DFT results

[rev-vdW-DF2] the reaction SiCl4* → SiCl3* + Cl* on Si-terminated IrSi(011) (axes b < a < c) precovered with 7.6 Si per nm², 1.57 nm² cell (remark: the saddle is mainly another motion than the bond's breaking): Si-Cl distance in the transition state (breaking bond) = 2.21 Å, magnitude of the transition state's imaginary frequency (rigid slab) = 34 cm-1, net Bader charge on the adsorbate in the transition state = -0.46 e, zero-point correction to the forward barrier = -0.03 eV